1. surface obtained by adding 3.1 HCl units per nm² to clean Ge(100) with p(2×2) dimer buckling, recoil ejection of H from the surface, single trajectory, H bonded to 1 surface Ge atom and 0.52 Å lower than the highest atom, given 3.32 eV of kinetic energy along the outward normal, 1.28 nm² supercell, T = 0 K: r²SCAN molecular dynamics maximum restoring force on the H atom 2.78 eV/Å, H height change z − z_0 at the peak restoring force 0.53 angstrom, trajectory angle to the surface normal upon detachment of the hydrogen 28 deg, E_∥ of H as it clears the surface 0.05 eV, lattice kinetic energy as the departing H atom clears the slab 0.03 eV, displacement of the most displaced slab atom as the hydrogen atom clears the surface 0.03 angstrom